## rhombohedral PbMgSe₂ (R3m)
PBE results
enthalpy of formation: -0.78 eV per atom

## ZrCu (Pm-3m), +0.75% biaxial strain in the (001) plane
r2SCAN results
volume: 17.3 Å³/atom

## rhombohedral Sn₂Li₂C₃ (R3m), (0001) plane strained biaxially by +1.6%
PBE results
volume: 15.0 Å³/atom

## omeiite (OsAs₂) (Pnnm)
PBE results
bulk modulus B0: 165 GPa

## Pb2Si4As3P3, sheet, on the lattice of Si4Ge2As3P3
LDA results
calculated Eg: 0.84 eV

## CaCdCl4 (C2/m)
r2SCAN results
remark: doubtful: it includes the strain energy of another functional's geometry
enthalpy of formation: -2.01 eV per atom

## GaAl4Sb5 (Cm), -1.2% biaxial strain in the (100) plane
PET-OMat-S (machine-learned potential) results
total energy per atom referenced to zero strain: 2.873 meV/atom
mean biaxial stress (tension positive): -1.255 GPa

## LaYCuO4 (Aem2), +2.4% biaxial strain in the (010) plane
PBE results
lattice parameter along the a axis: 5.744 Å
unit cell dimension b: 5.140 Å
unit-cell parameter c: 12.96 Å
density: 6.171 g/cm^3
average nearest-neighbor distance ⟨dNN⟩: 2.115 Å
shortest La–neighbor distance in the first coordination shell: 2.269 Å

## In4AlGa3N7As (Pm)
PBE results
As-site bond length averaged over the 4 nearest neighbours: 2.431 Å

## Mg2SiO4 (P-3m1)
PBEsol results
density: 3.192 g/cm^3
average nearest-neighbor distance ⟨dNN⟩: 1.774 Å
lattice parameter along the a axis: 5.940 Å
unit-cell parameter c: 4.792 Å
shortest Mg nearest-neighbor distance: 2.045 Å
experiment: Mg2SiO4 (forsterite, Pnma): density = 3.22 g/cm³ (theoretical density)

## trigonal GeBi₃SbS₇ (P3m1)
rVV10 results
density: 5.675 g/cm^3
average nearest-neighbor distance ⟨dNN⟩: 2.780 Å
lattice parameter along the a axis: 4.032 Å
unit-cell parameter c: 21.74 Å
mean radius of the first coordination shell around the sulfur site: 2.859 Å

## Pb2SnTiO6 (P4mm)
r2SCAN results
CBM effective mass: 0.53 m_e

## tetragonal SrRuO₃ (SRO) (I4/mcm), (100) plane strained biaxially by -1.6%
MACE-MPA-0 (machine-learned potential) results
total energy per atom referenced to zero strain: 4.625 meV/atom
mean biaxial stress (tension positive): -3.733 GPa

## h-BN (P63/mmc), +2.25% shear strain between [1-100] and [11-20]
rev-vdW-DF2 results
calculated Eg: 3.48 eV
experiment: unstrained BN (hexagonal (h-BN), P63/mmc): band gap = 5.8 eV (reflection)

## orthorhombic Ni₈CoPt₃ (Pmmm)
PBE results
net magnetic moment μ: 0.67 μ_B/atom

## MgCdS2 (R-3m)
LDA results
CBM effective mass: 0.27 m_e